compound, symmetry, system, method, remark, result
Y2TeS2, No. 71, -, r2SCAN+rVV10, -, theoretical smallest direct gap 2.40 eV
AlRhPr, No. 62, (101)-oriented surface, r2SCAN, -, surface energy 1.06 J/m2
SnZn15Si8O32, No. 1, -, r2SCANh, -, theoretical VBM–CBM gap 2.44 eV
VS4I, No. 2, -, r2SCAN, -, formation enthalpy -0.53 eV atom⁻¹
vacancy-ordered double perovskite Rb2ZrCl6, Fm-3m, -, HSE06, -, theoretical smallest direct gap 4.84 eV; theoretical band gap with SOC 4.79 eV
MnCoGa, P3m1, -, r2SCAN, -, area-averaged γ of the equilibrium crystal shape (ECS) 1.75 J/m2; flatness of the equilibrium crystal habit 1.028; degree of elongation of the equilibrium particle shape 1; sphericity Ψ of the equilibrium particle shape 0.96; nanoparticle formation energy (size 5 nm) -0.020 eV atom⁻¹
AlZn2AgTe4, No. 82, -, HSE06, -, theoretical VBM–CBM gap 1.90 eV
Bi31Ca16AsO64, No. 8, -, r2SCAN+rVV10, with spin-orbit coupling, formation energy ΔE_cp relative to the most competing phases 47 meV/atom
NiP, Pbca, "(111) surface, no spin", r2SCAN, -, surface energy 1.29 J/m2
PbSn3, P-4m2, -, r2SCAN+rVV10, -, theoretical density 6.43 g/cm^3; formation energy ΔE_cp relative to the most competing phases 86 meV/atom; cohesive energy of the solid 3.29 eV atom⁻¹; density of states at the Fermi energy 0.09 per eV per atom
Y5Sb3, P63/mcm, -, r2SCAN, -, bulk modulus B 70 GPa
UNi2Ge2, I4/mmm, -, r2SCAN, -, largest atomic magnetic moment 2.36 μ_B; magnetization 0.00 T; modulus of the electron spin polarization P(E_F) 0.00 %; energy advantage of parallel spin alignment over the best alternative arrangement -249 meV per magnetic atom
LiNb4S8, R3m, -, r2SCAN, -, formation enthalpy -1.28 eV atom⁻¹
Al2Mo3O12 (aluminum molybdate), No. 60, vanadium at the Al position, "the study of a defect (r2SCAN, against HSE06's band edges)", -, mid-gap defect formation energy in the most favourable chemical-potential limit 0.39 eV
SnBaS3, No. 62, -, r2SCAN, -, theoretical VBM–CBM gap 1.20 eV
CdZn4Te5, I-4, -, r2SCAN, -, mean atomic volume 29.8 Å^3/atom